{"formula": "wurtzite gallium(III) nitride", "sg": "P6₃mc", "case": "substitutional Ca on the Ga site adjacent to substitutional Si on the Ga site (CaGa–SiGa), charge 0, C1 symmetry, atom: the defect's Si, with 4 N as neighbours", "xc": "r2SCAN meta-GGA", "largest wavenumber from the one-atom partial Hessian (rest of the lattice frozen) [cm⁻¹]": 591, "single-atom vibrational frequency along the axis of intermediate stiffness with all other atoms frozen [cm⁻¹]": 536, "ν̃_E (softest axis, all other atoms fixed) [cm⁻¹]": 516}
{"formula": "4H-silicon carbide", "sg": "P6₃mc", "case": "substitutional Mg on the Si site adjacent to substitutional Sc on the Si site (MgSi–ScSi), 4H polytype, charge -1, Cs symmetry, atom: the defect's Mg, with 4 C as neighbours", "xc": "r2SCAN meta-GGA", "remark": "the ground state's spin is unsure", "largest wavenumber from the one-atom partial Hessian (rest of the lattice frozen) [cm⁻¹]": 419, "single-atom vibrational frequency along the axis of intermediate stiffness with all other atoms frozen [cm⁻¹]": 380, "ν̃_E (softest axis, all other atoms fixed) [cm⁻¹]": 354}